Relaxed structures from a DFT study of Cr at the coincidence interface of Mo(110) with β-Si3N4(0001)

They can include metastable forms and reference structures, such as a clean host or a free molecule. Learned potentials proposed many of the starting structures, and made any amorphous part.

A slab (CrMo90N64Si48, net moment 4 μB), relaxed in r2SCAN with the first 43 atoms held:
203
Lattice="0 7.7175 0 -13.6428 0 0 0 0 36.51" pbc="T T F"
N -2.222 1.028 15.489
N -11.529 1.501 15.456
N -6.637 1.457 15.515
Si -1.19 2.458 15.539
N -9.056 4.964 15.523
N -4.761 5.199 15.489
N -13.46 5.405 15.544
Si -8.401 1.648 15.637
Si -4.013 3.615 15.604
N -2.261 3.849 15.639
Si -1.586 5.47 15.646
Si -10.848 7.625 15.613
Si -7.99 6.339 15.655
N -9.079 0.025 15.752
Si -12.052 2.371 16.849
Si -2.784 0.249 16.934
Si -5.623 1.343 16.92
N -0.108 2.521 16.851
Si -5.175 6.053 16.932
N -4.514 7.683 16.855
N -8.998 2.539 17.006
N -4.45 2.666 16.996
N -11.335 4.028 17.02
Si -9.538 4.213 17.011
Si -12.49 5.491 16.966
N -6.906 6.341 17.044
N -11.491 6.929 17.059
N -2.11 6.243 17.164
Mo -10.009 7.399 18.808
Mo -0.08 2.378 18.908
Mo -10.734 2.497 18.911
Mo -8.019 2.453 18.875
Mo -2.741 2.455 18.899
Mo -0.84 5.131 18.929
Mo -3.559 5.167 18.913
Mo -12.633 7.645 18.93
Mo -7.268 7.608 18.887
Mo -5.392 2.706 18.978
Mo -6.336 5.132 18.998
Mo -1.684 7.586 19.049
Mo -4.545 7.692 19.109
Mo -11.815 4.852 19.179
Mo -9.018 5.067 19.243
N -2.326 4.328 6.608
N -9.196 0.094 6.738
Cr -0.252 1.193 6.691
Si -0.749 3.56 6.795
N -1.808 7.698 6.832
N -11.868 1.35 6.932
N -6.686 1.488 6.909
N -9.169 4.986 6.929
N -4.938 5.33 6.857
Si -11.018 7.592 6.871
Si -3.95 4.089 7.099
N -0.039 5.168 7.097
Si -1.611 5.961 7.114
Si -8.271 1.49 7.161
Si -8.355 6.35 7.168
N -4.588 0.067 8.22
Si -5.613 1.5 8.203
N -4.414 2.862 8.248
Si -5.361 6.167 8.231
Si -2.837 0.059 8.312
Si -12.055 2.304 8.322
N -0.252 2.497 8.279
N -11.41 3.906 8.272
Si -9.641 4.117 8.278
N -8.982 2.466 8.371
Si -12.473 5.293 8.36
N -7.127 6.417 8.369
N -11.435 6.708 8.364
N -2.319 6.171 8.652
N -2.272 0.983 9.714
N -6.591 1.538 9.748
N -4.899 5.262 9.747
N -9.122 0.037 9.773
N -11.63 1.443 9.778
Si -8.366 1.656 9.823
Si -1.269 2.401 9.751
Si -4.064 3.696 9.775
N -2.288 3.806 9.804
N -9.126 4.902 9.8
N -13.443 5.32 9.846
Si -8.082 6.323 9.843
Si -10.892 7.56 9.796
Si -1.576 5.396 9.933
N -4.573 0.005 11.184
Si -2.812 0.173 11.195
Si -5.613 1.437 11.187
Si -12.123 2.289 11.207
N -0.249 2.412 11.186
N -4.543 2.836 11.213
N -11.399 3.895 11.236
Si -9.636 4.08 11.239
Si -5.311 6.116 11.197
N -8.872 2.488 11.26
Si -12.438 5.317 11.264
N -7.075 6.319 11.261
N -2.063 6.299 11.329
N -11.378 6.731 11.257
N -2.287 1.025 12.631
N -11.609 1.449 12.64
N -6.602 1.467 12.646
Si -1.234 2.441 12.641
N -4.819 5.253 12.642
N -9.093 0.035 12.727
Si -8.364 1.642 12.705
Si -4.036 3.669 12.671
N -2.274 3.859 12.698
N -9.108 4.918 12.68
N -13.427 5.346 12.71
Si -8.05 6.33 12.72
Si -10.851 7.575 12.698
Si -1.558 5.467 12.755
N -4.565 0 14.104
Si -2.806 0.192 14.078
Si -5.611 1.426 14.083
Si -12.103 2.325 14.054
N -0.224 2.448 14.062
N -8.861 2.485 14.148
N -4.525 2.81 14.113
N -11.38 3.932 14.147
Si -9.605 4.089 14.128
Si -12.422 5.353 14.131
Si -5.285 6.101 14.089
N -7.044 6.317 14.152
N -2.079 6.307 14.182
N -11.358 6.759 14.16
Mo -11.741 1.157 21.085
Mo -9.005 1.202 21.11
Mo -1.759 3.776 21.105
Mo -13.568 6.318 21.148
Mo -6.294 1.241 21.183
Mo -3.562 1.245 21.162
Mo -0.847 1.193 21.208
Mo -12.669 3.71 21.193
Mo -7.19 3.77 21.232
Mo -4.475 3.813 21.184
Mo -10.841 6.347 21.191
Mo -2.662 6.338 21.179
Mo -8.094 6.413 21.231
Mo -5.404 6.36 21.187
Mo -9.903 3.725 21.252
Mo -13.573 2.464 23.394
Mo -10.84 2.468 23.404
Mo -8.107 2.479 23.422
Mo -5.373 2.492 23.407
Mo -2.656 2.498 23.402
Mo -11.759 5.054 23.41
Mo -9.029 5.063 23.431
Mo -6.299 5.058 23.419
Mo -3.565 5.066 23.401
Mo -0.836 5.05 23.394
Mo -12.655 7.618 23.407
Mo -9.943 7.636 23.399
Mo -7.205 7.642 23.4
Mo -4.473 7.639 23.413
Mo -1.748 7.632 23.392
Mo -11.754 1.195 25.629
Mo -9.023 1.199 25.642
Mo -6.294 1.205 25.641
Mo -3.562 1.203 25.629
Mo -0.836 1.2 25.624
Mo -12.661 3.769 25.632
Mo -9.935 3.769 25.634
Mo -7.202 3.774 25.643
Mo -4.473 3.777 25.641
Mo -1.745 3.771 25.627
Mo -13.574 6.343 25.63
Mo -10.843 6.345 25.643
Mo -8.116 6.349 25.645
Mo -2.653 6.345 25.633
Mo -5.383 6.353 25.639
Mo -13.572 2.484 27.871
Mo -10.845 2.488 27.879
Mo -8.117 2.487 27.879
Mo -5.382 2.485 27.879
Mo -2.654 2.484 27.873
Mo -11.755 5.057 27.874
Mo -9.024 5.062 27.883
Mo -6.294 5.058 27.88
Mo -3.565 5.058 27.875
Mo -0.837 5.058 27.875
Mo -12.664 7.632 27.875
Mo -9.937 7.631 27.878
Mo -7.205 7.633 27.881
Mo -4.476 7.629 27.877
Mo -1.748 7.63 27.874
Mo -11.757 1.2 30.003
Mo -9.027 1.202 30.006
Mo -6.294 1.198 30.003
Mo -3.563 1.201 30.005
Mo -0.838 1.201 30.003
Mo -12.662 3.773 30.005
Mo -9.938 3.771 30.005
Mo -7.203 3.773 30.004
Mo -4.471 3.773 30.003
Mo -1.743 3.773 29.999
Mo -13.573 6.344 30.002
Mo -10.845 6.347 30.007
Mo -8.118 6.343 30.005
Mo -5.384 6.345 30.004
Mo -2.656 6.347 30.001
